DFT results

Q: What does r²SCAN+rVV10 give for Zr2NbTaN4 (space group Pmm2)?
A: The mean density of states in a window of roughly ±0.2 eV centred on E<sub>F</sub> is 0.405 states/eV per atom.

Task: estimate the r2SCAN result for Au1 Bi3 Ni1 (space group P2<sub>1</sub>/m, #11).
Answer: mean density of states in a window of roughly ±0.2 eV centred on E<sub>F</sub> 0.427 states/eV per atom

Task: estimate the LDA result for Cr3 Ta4 (space group P6/mmm, #191) (under uniaxial strain of +1.2% in the [0001] direction).
Answer: mean density of states in a window of roughly ±0.2 eV centred on E<sub>F</sub> 0.809 states/eV per atom

Task: estimate the HSE06 result for Ni4 Rh1 Ta1 (space group F-43m, #216) (under biaxial strain of +1.5% in the (001) plane, other dimensions fixed).
Answer: mean density of states in a window of roughly ±0.2 eV centred on E<sub>F</sub> 0.640 states/eV per atom, strain-induced change in total energy 9.279 meV per atom and avg. in-plane stress (+ = tension) 8.046 GPa

Task: estimate the HSE06 result for Cl5 O1 Rb2 W1 (space group I4mm, #107) (under uniaxial strain of +0.75% in the [001] direction).
Answer: mean density of states in a window of roughly ±0.2 eV centred on E<sub>F</sub> 0.427 states/eV per atom

Q: What does HSE06 give for Ir1 Si5 Ti2 (space group C222, #21) (with the lattice vectors of Ti<sub>2</sub>IrAl<sub>5</sub>)?
A: The mean density of states in a window of roughly ±0.2 eV centred on E<sub>F</sub> is 0.470 states/eV per atom.

Q: What does LDA give for N2 Sr1 Ta1 (space group R-3m, #166) (with the lattice vectors of CaTaN<sub>2</sub>)?
A: The mean density of states in a window of roughly ±0.2 eV centred on E<sub>F</sub> is 0.335 states/eV per atom and the Fermi velocity averaged over the Fermi surface is 5.862 10⁵ m/s.

Task: estimate the PBEsol result for Gd2 Ni2 Sn1 (space group Immm, #71).
Answer: mean density of states in a window of roughly ±0.2 eV centred on E<sub>F</sub> 0.717 states/eV per atom, spin polarization P close to the Fermi level 26.30 % and max. atomic spin moment m<sub>s</sub> 6.975 μ_B

Q: What does HISS give for Ir (iridium) (space group R-3m, #166)?
A: The mean density of states in a window of roughly ±0.2 eV centred on E<sub>F</sub> is 0.719 states/eV per atom and the Fermi velocity averaged over the Fermi surface is 7.180 10⁵ m/s.

Task: estimate the HSE06 result for Sr2GaSi (space group Amm2).
Answer: mean density of states in a window of roughly ±0.2 eV centred on E<sub>F</sub> 0.296 states/eV per atom and Fermi velocity averaged over the Fermi surface 4.481 10⁵ m/s

Q: What does WC give for Zr2Pt3Al (space group R-3m)?
A: The mean density of states in a window of roughly ±0.2 eV centred on E<sub>F</sub> is 1.093 states/eV per atom.

Q: What does vdW-DF-cx give for S2 Se1 Sn2 Te1 (space group P3m1, #156) (under uniaxial strain of +0.5% in the [1-100] direction)?
A: The mean density of states in a window of roughly ±0.2 eV centred on E<sub>F</sub> is 0.247 states/eV per atom, the strain-induced change in total energy is 0.086 meV per atom and the stress along the uniaxial loading direction (positive for tension) is 0.273 GPa.

Task: estimate the PBEsol result for Pt1 Ru1 (space group Pmma, #51) (with the lattice vectors of RuRh).
Answer: mean density of states in a window of roughly ±0.2 eV centred on E<sub>F</sub> 1.381 states/eV per atom, Fermi velocity averaged over the Fermi surface 3.366 10⁵ m/s, direction-averaged Drude plasma frequency 6.610 eV and direction-averaged ρλ 5.242 10⁻¹⁶ Ω m²

Q: What does r²SCAN+SOC give for Ba1 Cu2 Mg1 Si2 (space group P-3m1, #164)?
A: The mean density of states in a window of roughly ±0.2 eV centred on E<sub>F</sub> is 0.459 states/eV per atom.

Q: What does HSE06 give for Ag3 Sr2 (space group Immm, #71) (remark: doubtful: it relaxed to a cell whose proportions differ from the given one's by over 8%)?
A: The mean density of states in a window of roughly ±0.2 eV centred on E<sub>F</sub> is 0.377 states/eV per atom.

Task: estimate the WC result for TaNb2Mo3 (space group P4/mmm).
Answer: mean density of states in a window of roughly ±0.2 eV centred on E<sub>F</sub> 0.608 states/eV per atom

Task: estimate the HSE06 result for Cu1 Pt1 Sc1 (space group Cmcm, #63).
Answer: mean density of states in a window of roughly ±0.2 eV centred on E<sub>F</sub> 0.466 states/eV per atom

Task: estimate the PBEsol result for NbPtAl2 (space group P4/mmm) (-1.5% uniaxial strain along [001]).
Answer: mean density of states in a window of roughly ±0.2 eV centred on E<sub>F</sub> 0.442 states/eV per atom, Fermi velocity averaged over the Fermi surface 4.426 10⁵ m/s, strain-induced change in total energy 0.679 meV per atom and stress along the uniaxial loading direction (positive for tension) -0.886 GPa

Q: What does PBEsol give for AgAl (space group Cmcm)?
A: The mean density of states in a window of roughly ±0.2 eV centred on E<sub>F</sub> is 0.248 states/eV per atom, the direction-averaged Drude plasma frequency is 7.875 eV and the direction-averaged ρλ is 9.908 10⁻¹⁶ Ω m².

Task: estimate the r2SCAN result for Hf2 N4 Ti1 Zr1 (space group P4mm, #99).
Answer: mean density of states in a window of roughly ±0.2 eV centred on E<sub>F</sub> 0.342 states/eV per atom

Q: What does SCAN+rVV10 give for Se2 V3 (space group I4/mmm, #139) (with the lattice vectors of Nb<sub>3</sub>Se<sub>2</sub>)?
A: The mean density of states in a window of roughly ±0.2 eV centred on E<sub>F</sub> is 0.900 states/eV per atom.

Task: estimate the PBEsol result for Ba1 Pt1 Zn1 (space group P-6m2, #187).
Answer: mean density of states in a window of roughly ±0.2 eV centred on E<sub>F</sub> 0.370 states/eV per atom, Fermi velocity averaged over the Fermi surface 5.329 10⁵ m/s, shear modulus (VRH average) 20.21 GPa, Hill-averaged Young's modulus 54.52 GPa, elastic stiffness constant C<sub>11</sub> 102.8 GPa and elastic stiffness constant C<sub>12</sub> 72.22 GPa

Task: estimate the PBEsol result for Ag1 Ni1 Y2 (space group Amm2, #38) (+6.75% [001]/[100] shear strain).
Answer: mean density of states in a window of roughly ±0.2 eV centred on E<sub>F</sub> 0.664 states/eV per atom, Fermi velocity averaged over the Fermi surface 3.899 10⁵ m/s, strain-induced change in total energy 8.502 meV per atom and τ 1.897 GPa

Q: What does rev-vdW-DF2 give for Ca2Pd2Cu (space group Immm)?
A: The mean density of states in a window of roughly ±0.2 eV centred on E<sub>F</sub> is 0.349 states/eV per atom.

Task: estimate the r2SCAN result for CsCl-type ruthenium monoaluminide (biaxial ε<sub>∥</sub> = +1.5%, (110) plane).
Answer: mean density of states in a window of roughly ±0.2 eV centred on E<sub>F</sub> 0.780 states/eV per atom, Fermi velocity averaged over the Fermi surface 5.662 10⁵ m/s, strain-induced change in total energy 7.705 meV per atom and avg. in-plane stress (+ = tension) 5.991 GPa

Task: estimate the HSE06 result for Ti6AlSb2 (space group P-62m) (on the lattice of Ti6SnSb2).
Answer: mean density of states in a window of roughly ±0.2 eV centred on E<sub>F</sub> 0.223 states/eV per atom

Task: estimate the v2-sregTM result for ZrTiN2 (space group Pmmn).
Answer: mean density of states in a window of roughly ±0.2 eV centred on E<sub>F</sub> 0.388 states/eV per atom

Q: What does PBEsol give for Cd1 Pd2 V1 (space group P4/mmm, #123)?
A: The mean density of states in a window of roughly ±0.2 eV centred on E<sub>F</sub> is 0.722 states/eV per atom, the Fermi velocity averaged over the Fermi surface is 4.072 10⁵ m/s, the shear modulus (VRH average) is 70.33 GPa, the Hill-averaged Young's modulus is 185.4 GPa, the elastic stiffness constant C<sub>11</sub> is 296.4 GPa and the elastic stiffness constant C<sub>12</sub> is 80.66 GPa.

Q: What does LDA give for Ag5 Sr1 (space group P6/mmm, #191) (with the lattice vectors of SrMg<sub>5</sub>)?
A: The mean density of states in a window of roughly ±0.2 eV centred on E<sub>F</sub> is 0.399 states/eV per atom.

Q: What does r2SCAN give for C4 Ti3 Zr1 (space group P-6m2, #187)?
A: The mean density of states in a window of roughly ±0.2 eV centred on E<sub>F</sub> is 0.140 states/eV per atom.

Task: estimate the vdW-DF-cx result for ZrNi2As2 (space group P-3m1).
Answer: mean density of states in a window of roughly ±0.2 eV centred on E<sub>F</sub> 0.655 states/eV per atom

Q: What does LDA give for Ga1 Nb5 (space group P2/m, #10) (under uniaxial strain of +0.75% in the [100] direction)?
A: The mean density of states in a window of roughly ±0.2 eV centred on E<sub>F</sub> is 0.876 states/eV per atom.